* Rh(CH2CHCH2)(CO)2 + H2S → RhH(CH2CHCH2)(SH)(CO)2 (gas phase, oxidative addition): ωB97X-D3(BJ) Hirshfeld charge on the Rh in the first reactant 0.16 e, S-H distance (reacting bond in the second reactant) 1.34 Å, S-H Mayer bond order (reacting bond in the second reactant) 0.99, Hirshfeld charge on the S in the second reactant -0.13 e
* the gas-phase oxidative addition Rh(Me-amd)(CO)2 + H2O → RhH(Me-amd)(OH)(CO)2, Me-amd: N,N'-dimethylacetamidinate: ωB97X-D3(BJ) Hirshfeld charge on the Rh in the first reactant 0.22 e, O-H distance (reacting bond in the second reactant) 0.96 Å, O-H Mayer bond order (reacting bond in the second reactant) 1.00, Hirshfeld charge on the O in the second reactant -0.33 e
* vapor-phase oxidative addition reaction between Rh(acac)(CO) and HBr yielding RhH(acac)Br(CO), acac: acetylacetonate: ωB97X-D3(BJ) Hirshfeld charge on the Rh in the first reactant 0.26 e, Br-H distance (reacting bond in the second reactant) 1.42 Å, Br-H Mayer bond order (reacting bond in the second reactant) 0.99, Hirshfeld charge on the Br in the second reactant -0.10 e
* gas-phase reaction Rh(hfac)(CO)2 + H2O → RhH(hfac)(OH)(CO)2, hfac: hexafluoroacetylacetonate: ωB97X-D3(BJ) Hirshfeld charge on the Rh in the first reactant 0.25 e, O-H distance (reacting bond in the second reactant) 0.96 Å, O-H Mayer bond order (reacting bond in the second reactant) 1.00, Hirshfeld charge on the O in the second reactant -0.33 e